DFT results

Compound; Case; Method; Remark; Result
tetragonal PbZr0.5Ti0.5O3(001) thin film (space group P4mm) with chromium (001) top and bottom electrodes shorted together; 16 cation planes thick, ending in (Zr,Ti)O2 below and PbO above, ordered alloy, bcc Cr strained to fit the film, abrupt single-domain model, polarized away from the top interface, planes counted from the interface that the polarization points away from; r2SCAN+rVV10; not checked against measurements; "mean net Bader charge on the cations of cation layer 13 1.40 e; mean net Bader charge on the cations of cation layer 14 2.45 e; mean net Bader charge on the cations of cation layer 15 1.38 e; mean net Bader charge on the cations of cation layer 16 1.91 e"
tetragonal PbTiO3(001) thin film (space group P4mm) with platinum (001) top and bottom electrodes shorted together; 17 cation planes thick, ending in TiO2, fcc Pt strained to fit the film, abrupt single-domain model, with Al in place of all the outermost cations at its top interface, polarized toward the top interface, reached by spontaneous reversal from the opposite polarity, planes counted from the interface that the polarization points away from; r2SCAN+rVV10; not checked against measurements; "mean net Bader charge on the cations of cation layer 13 2.30 e; mean net Bader charge on the cations of cation layer 14 1.43 e; mean net Bader charge on the cations of cation layer 15 2.31 e; mean net Bader charge on the cations of cation layer 16 1.40 e; mean net Bader charge on the cations of cation layer 17 2.49 e"